Simulation summary

[PBE] TaNb (Cmme): average volume per atom = 18.2 Å^3/atom
[PBEsol] GeSnSi4N8 (P1), gallium dopant on a silicon site (site 4 of 4), substituted fraction x = 1/8: a-axis length = 5.800 Å, lattice constant b = 5.850 Å, lattice constant c = 5.852 Å, mean dopant-site bond length (CN = 4) = 1.970 Å, change in average atomic volume = 1.792 %
[PW91] fcc gold: mean density of states in a window of roughly ±0.4 eV centred on EF = 0.301 states/eV per atom
[LDA] LaCu3Ni2 (Cmmm): bulk modulus K = 144 GPa
[PBEsol] Ga2AlN2As (P3m1), oxygen dopant on a nitrogen site (next to 1 Al and 3 Ga), x_O = 25%: mean density of states in a window of roughly ±0.4 eV centred on EF = 0.176 states/eV per atom
[r2SCAN] Nb3Sb (P42/mmc), -2.4% biaxial strain in the (001) plane: mean density of states in a window of roughly ±0.4 eV centred on EF = 0.492 states/eV per atom
[PBE] CsAuBr3 perovskite (I4/mmm), (100) surface, 15.9 Å film: E_vac − E_VBM = 6.24 eV
[PBEsol] Si5GeN8 (I-4): volumetric mass density = 3.904 g/cm^3, average nearest-neighbor distance = 1.750 Å, a-axis length = 6.500 Å, lattice constant c = 6.547 Å, mean separation ⟨d⟩ between silicon and its 4 closest neighbors = 1.750 Å, mean separation ⟨d⟩ between germanium and its 4 closest neighbors = 1.833 Å
[PBE+D3] SnSiO4 (C2), (100) surface plane, 9.9 Å thick film: electron affinity χ = 6.89 eV
[PET-MAD-S 1.6 (machine-learned potential)] zinc silicon phosphide (R3m), (11-20) surface plane, 7.6 Å thick film: surface energy per unit area = 0.73 J m⁻²
[r2SCAN] CsCrS2 (R-3m), (11-20) surface plane, 7.3 Å thick film: average nearest-neighbor distance = 2.612 Å, slab thickness between the outermost nuclei = 7.038 Å, shortest interatomic distance = 2.275 Å
[PBEsol] NaPb3 (Pm-3m), indium dopant on a lead site, x_In = 4.17%: mean density of states in a window of roughly ±0.4 eV centred on EF = 0.423 states/eV per atom
[PBE] Ge3C2 (Cm), boron dopant on a carbon site (site 3 of 4), x_B = 12.5%: mean density of states in a window of roughly ±0.4 eV centred on EF = 0.183 states/eV per atom
[RPBE] InGaAl2O6 (R3) (remark: doubtful): directionally averaged hole effective mass (harmonic mean) = 1.736 m_e
[PBEsol] Ag2O, (111) film, about 11 Å thick, with Se for the outermost O: calculated smallest valence-to-conduction band gap at the same k-point = 0.644 eV
[rev-vdW-DF2] TaSn3Se8 (C2/m) (remark: doubtful): mean density of states in a window of roughly ±0.4 eV centred on EF = 0.330 states/eV per atom